With r²SCAN, we obtain for tetragonal GaMnPt5 (P4/mmm) a crystal density of 16.60 g/cm³, an E_compound − E_competing phases of 70 meV per atom, a cohesion energy of 5.40 eV per atom and a DOS at E_F of 0.69 per eV per atom.
With r²SCAN, we obtain for orthorhombic Ba6Pd (Pnma) a crystal density of 3.70 g/cm³, an E_compound − E_competing phases of -8 meV per atom, a cohesion energy of 2.55 eV per atom and a DOS at E_F of 0.85 per eV per atom.